DFT results

- Hf2SSe3, Te_Se center (site 1 of 3) in a sheet, substituted fraction x = 1/18: r²SCAN electron affinity 5.0 eV
- Cu3TaS3Te [R3m, No. 160], neutral O_i center, 32-atom supercell: HSE theoretical widest gap near the Fermi level 2.413 eV, theoretical gap between filled and empty levels 2.413 eV